## monoclinic Cd4Zn2Se3S3 in Pm, (1,1) superlattice
Stillinger-Weber (force field) results
volume: 24.5 Å³ per atom

## tetragonal Ti2AgCu intermetallic in P4mm
MACE-MPA-0 (machine-learned potential) results
volume: 15.9 Å³ per atom